DFT results

- Bi0.7La1.3Sn2O7 in Fd-3m, no. 227, configurationally random alloy: r²SCAN (remark: The cell didn't keep the structure that is given, since the atoms of one kind of site moved 0.21 Å together, so its values are those of a distorted form) mean lengths of the given structures bonds (La–O) 2.56 Å, mean lengths of the given structures bonds (Bi–O) 2.58 Å
- In0.75Sb1.25S3 in Pnma, no. 62, configurationally random alloy: r2SCAN+rVV10 (remark: The cell didn't keep the structure that is given, since its atoms moved up to 1.2 Å from their sites, so its values are those of a distorted form) mean lengths of the given structures bonds (Sb–S) 2.78 Å, mean lengths of the given structures bonds (In–S) 2.69 Å
- Y0.25Ga1.75Se3 in Cc, no. 9, configurationally random alloy: r²SCAN (remark: The cell didn't keep the structure that is given, since its atoms moved up to 1.1 Å from their sites, so its values are those of a distorted form) mean lengths of the given structures bonds (Ga–Se) 2.44 Å, mean lengths of the given structures bonds (Y–Se) 2.75 Å
- Ti0.375Cd0.625S in P6_3mc, no. 186, configurationally random alloy: r2SCAN+rVV10 (remark: The cell didn't keep the structure that is given, since its atoms moved up to 1.2 Å from their sites, so its values are those of a distorted form) mean lengths of the given structures bonds (Cd–S) 2.58 Å, mean lengths of the given structures bonds (Ti–S) 2.44 Å
- SnO1.262S0.738 in P42/mnm, random alloy: r²SCAN (remark: The cell didn't keep the structure that is given, since its atoms moved up to 1.6 Å from their sites, so its values are those of a distorted form) mean lengths of the given structures bonds (Sn–O) 2.23 Å, mean lengths of the given structures bonds (Sn–S) 2.59 Å